First-principles data

Ti2CuGe in P4/mmm was studied in N12, where its heat of formation equals -0.4 eV per atom.

Within revTPSS, PdSrH6 in No. 166 is found to have a heat of formation of -0.2 eV per atom.

MgCa4Te5 in No. 71 was studied in DFT-HSE06, where its heat of formation equals -1.7 eV per atom.

HfSnPtS6 in P3m1 was studied in rVV10, where its heat of formation equals -0.9 eV per atom.

Ca2PtRh3 in R-3m was studied in PET-OMat-S (machine-learned potential), where its heat of formation equals -0.6 eV per atom.

RhV in No. 10 was studied in PET-OMat-S (machine-learned potential), where its heat of formation equals -0.4 eV per atom.

Within DFT-PBEsol, AcLi2NaP2 in No. 164 is found to have a heat of formation of -0.9 eV per atom.

Within DFT-HSE06, PtZn2O4 in No. 65 (remark: doubtful: it includes the strain energy of another functional's geometry) is found to have a heat of formation of -1.1 eV per atom.

Hf2ZrC2N in I4mm was studied in AM05 (remark: doubtful: it includes the strain energy of another functional's geometry), where its heat of formation equals -1.3 eV per atom.

Within DFT-r2SCAN, LaAuIn2Si in Imm2 is found to have a heat of formation of -0.5 eV per atom.

AlGa3SeTe2S3 in No. 8 was studied in DFT-r2SCAN, where its heat of formation equals -0.7 eV per atom.

Within DFT (LDA), GaNaSiO4 in No. 82 is found to have a heat of formation of -2.6 eV per atom.

Pb2TeBr2 in No. 166 was studied in SCAN+rVV10, where its heat of formation equals -0.8 eV per atom.

Within SCAN, Sn2SeS3 in No. 166 (remark: doubtful: it includes the strain energy of another functional's geometry) is found to have a heat of formation of -0.4 eV per atom.

MoRe2S5Te in No. 8 was studied in optB86b-vdW (remark: doubtful: it includes the strain energy of another functional's geometry), where its heat of formation equals -0.5 eV per atom.

NiPdAu2Sn8 in I4/mmm was studied in DFT-r2SCAN, where its heat of formation equals -0.1 eV per atom.